BaInGa3 (I-4m2), +3% biaxial strain in the (001) plane; HSE; volume 25.5 Å³ per atom
La$_2$Zn$_2$GeSn (P-6m2, No. 187); MACE-MPA-0 (machine-learned potential); elastic constant C44 43.46 GPa; Poisson's ratio (Hill average) 0.226; longitudinal speed of sound in a polycrystal 4.090 km/s; transverse speed of sound in a polycrystal 2.434 km/s; elastic Debye temperature 274.2 K